Computed values

1. PbAs₂O₆ (space group P3̄1m, no. 162), lead self-interstitial (Pbᵢ), optimal growth conditions for forming the defect: r2SCAN with HSE06 band edges (remark: further charges may be stable) ΔE_f(q = +2) with the Fermi energy at the VBM 0.08 eV
2. barium hexafluorosilicate (space group R3̄m, no. 166), aluminum at the silicon position (AlSi), optimal growth conditions for forming the defect: r2SCAN with HSE06 band edges (remark: further charges may be stable) ΔE_f(q = 0) with the Fermi energy at the VBM 0.68 eV, ΔE_f(q = -1) with the Fermi energy at the VBM 3.24 eV